Computed values

When the interstitial-interstitial N–O complex in Al in Fm3̄m (108-site supercell, N–O distance 2.44 Å, 2 shared host neighbors, N coordinated by 4 Al and O by 4 Al) is calculated with r2SCAN, the V_rel(pair) − ΣV_rel(isolated defects) is 1.3 Å³, the max. displacement of a matrix atom is 0.21 Å, the net Bader charge of nitrogen is -2.44 e, the nearest N–Al separation is 1.82 Å, the net Bader charge of oxygen is -1.84 e and the nearest O–Al separation is 1.81 Å. We ran r2SCAN on the W-H pair (W on Cu's site and interstitial H) in Cu in Fm-3m (108-site supercell, 4.04 Å apart, sharing 1 host neighbour, H beside 6 Cu) and found that its V_rel(pair) − ΣV_rel(isolated defects) is 0.2 Å³, its max. displacement of a matrix atom is 0.05 Å, its net Bader charge of tungsten is 0.55 e, its nearest W–Cu separation is 2.56 Å, its offset Δr(W) from the lattice site is 0.02 Å and its net Bader charge of hydrogen is -0.29 e. We ran r2SCAN on the In_Ag–Pd_Ag defect pair in Ag in Fm3̄m (supercell of 108 sites, pair distance 2.79 Å, ideal sites 2.90 Å apart, 4 shared host neighbours) and found that its V_rel(pair) − ΣV_rel(isolated defects) is 0.2 Å³, its max. displacement of a matrix atom is 0.04 Å, its net Bader charge of indium is 0.51 e, its nearest In–Ag separation is 2.90 Å, its offset Δr(In) from the lattice site is 0.08 Å and its net Bader charge of palladium is -0.29 e. When the complex of substitutional Al_Ir with off-centre O_Ir in Ir in Fm3̄m (108-site cell, d_pair = 4.57 Å, site-to-site distance 3.85 Å, no host neighbors in common, CN(O–Ir) = 3) is calculated with r2SCAN, the V_rel(pair) − ΣV_rel(isolated defects) is 0.3 Å³, the max. displacement of a matrix atom is 0.11 Å, the net Bader charge of aluminum is 2.24 e, the nearest Al–Ir separation is 2.70 Å, the offset Δr(Al) from the lattice site is 0.02 Å and the net Bader charge of oxygen is -0.79 e. We ran r2SCAN on a pair of substitutional molybdenum (replacing aluminum) and interstitial oxygen atoms in CuAl₂ in I4/mcm (θ phase structure, 96-site supercell, 3.88 Å apart, sharing no host neighbours, O beside 4 Al) and found that its V_rel(pair) − ΣV_rel(isolated defects) is -0.3 Å³, its max. displacement of a matrix atom is 0.27 Å, its net Bader charge of molybdenum is -0.65 e, its nearest Mo–Al separation is 2.52 Å, its offset Δr(Mo) from the lattice site is 0.44 Å and its net Bader charge of oxygen is -1.84 e. When the Al_Mo–Al_Mo defect pair in Mo in Im3̄m (supercell of 108 sites, pair distance 3.15 Å, ideal sites 3.15 Å apart, 4 shared host neighbours) is calculated with r2SCAN, the V_rel(pair) − ΣV_rel(isolated defects) is 0.3 Å³, the max. displacement of a matrix atom is 0.05 Å, the net Bader charge of aluminum is 1.02 e, the nearest Al–Mo separation is 2.76 Å and the offset Δr(Al) from the lattice site is 0.00 Å. We ran r2SCAN on the C–C interstitial–interstitial complex in Ru in P6₃/mmc (supercell: 96 sites, separation: 4.28 Å, shared host neighbors: none, Ru neighbors of each C: 6) and found that its V_rel(pair) − ΣV_rel(isolated defects) is 0.1 Å³, its max. displacement of a matrix atom is 0.11 Å, its net Bader charge of carbon is -0.84 e and its nearest C–Ru separation is 2.00 Å. When the Mn_Co–Mn_Co defect pair in Co in Fm3̄m (108-site supercell, 3.52 Å apart, on lattice sites 3.51 Å apart, sharing 4 host neighbours, parallel moments) is calculated with r2SCAN, the V_rel(pair) − ΣV_rel(isolated defects) is 0.1 Å³, the max. displacement of a matrix atom is 0.06 Å, the net Bader charge of manganese is 0.49 e, the nearest Mn–Co separation is 2.52 Å and the offset Δr(Mn) from the lattice site is 0.00 Å.